{"compound": "tetragonal BSi2P", "space_group": "I-42d", "method": "RPA@r2SCAN", "formation energy [eV atom⁻¹]": -0.2}
{"compound": "tetragonal Y2LuCrO", "space_group": "P4/mmm", "system": "at a pressure of 15 GPa", "method": "DFT (r2SCAN)", "remark": "without LO-TO splitting", "top zone-centre optical mode [cm-1]": 517}